Calculated properties

HSE06 predicts that Nb6Mn4AgPd (space group I4/mmm) has a formation energy of 0.43 eV per atom. GAM gives Ba2Ca2SiGeS8 (space group Pm) a formation energy of -1.34 eV per atom. MACE-MPA-0 (machine-learned potential) gives NiPdAu2In8 (space group I4/mmm) a formation energy of -0.26 eV per atom. HSE06 predicts that Zr2Ni2Si (space group Immm) (remark: doubtful: it includes the strain energy of another functional's geometry) has a formation energy of -0.69 eV per atom. r2SCAN gives CuGaO2 (space group I-42d) a formation energy of -1.33 eV per atom. BEEF-vdW gives Ru3Al2Si (space group P4/mmm) a formation energy of -0.70 eV per atom. PBEsol+D3 gives In4Ga2P3As3 (space group P3m1) (remark: doubtful: it includes the strain energy of another functional's geometry) a formation energy of -0.23 eV per atom. PBEsol predicts that HgZn4S3Se2 (space group R3m) has a formation energy of -0.62 eV per atom. HSE06 predicts that Zr3PtAl3Ge2 (space group P-62m) (remark: doubtful: it includes the strain energy of another functional's geometry) has a formation energy of -0.85 eV per atom. HSE06 gives CsAgHfF6 (space group P312) a formation energy of -3.15 eV per atom. PBEsol predicts that BaCF (space group C2/m) has a formation energy of -1.89 eV per atom. OFR2 predicts that Ba3MgO (space group Pm-3m) has a formation energy of -1.08 eV per atom. PET-MAD-S 1.6 (machine-learned potential) predicts that cubic perovskite AgZnF3 has a formation energy of -2.02 eV per atom. PET-OMat-S (machine-learned potential) gives FeB4 (space group Immm) a formation energy of -0.16 eV per atom. PBEsol gives WPO4 (space group Amm2) a formation energy of -1.83 eV per atom. LDA gives Al4Se3S3 (space group Cm) (remark: doubtful: it includes the strain energy of another functional's geometry) a formation energy of -1.00 eV per atom.